Simulation summary

DFT-HSE06 gives ordered SrCuP0.5As0.5 (space group P-6m2) a cell volume per atom of 21.7 Å³ per atom.
DFT-r2SCAN predicts that Ca2MgSe3 (space group Cc) has an average electron effective mass of 0.29 mₑ.
HSE03 gives Mg3Zn2CdCl6 (space group C2/m) (remark: doubtful: it includes the strain energy of another functional's geometry) an E_mix (ref. MgCdCl2 and MgZnCl2, both R-3m) of -2.092 meV per atom.
DFT-r2SCAN predicts that ordered In0.5Al0.25Ga0.25S (space group C2) has an E_f of -0.78 eV per atom.
DFT-HSE06 predicts that CaInVF6 (space group P312) (-2.25% [0001] uniaxial strain, lateral dimensions fixed) has a calculated energy band gap of 3.37 eV.
DFT-PBEsol predicts that Sr2Ag (space group Pnnm) (pressure: 2 GPa) has a cell volume per atom of 37.9 Å³ per atom.
DFT (LDA) gives GeSbSe3 (space group R-3) a C44 of 15.31 GPa, a maximum zone-centre phonon frequency ω_max of the modelled cell of 313.9 cm⁻¹ and a Hill-averaged Poisson ratio of 0.275.
r2SCAN+SOC predicts that Zr3TiTa4Si4 (space group I4mm) has an E_f of -0.70 eV per atom.
DFT-HSE06 gives Ga3AlBP5 (space group Imm2) a calculated minimum vertical band gap of 1.455 eV.
DFT-r2SCAN predicts that CaEu2Zn2Ga (space group I4mm) has a calculated energy band gap of 0.00 eV.
DFT-r2SCAN gives chalcopyrite-type ZnSiP2 ([110] axis strained uniaxially by -1%) a lowest zone-center optical phonon frequency (negative if imaginary) of 109.0 cm⁻¹, an ε_∞ (isotropic average) of 9.498 and an orientationally averaged refractive index in the long-wavelength limit of 3.082. When unstrained ZnSiP2 (I-42d) is measured, the electronic permittivity is 9.68 (along c, 300 K, infrared reflectivity) and the refractive index is 3.31 (at 600 nm, in the basal plane, 300 K).
BEEF-vdW predicts that MgAl2Te4 (space group R-3m) has a cell volume per atom of 33.2 Å³ per atom.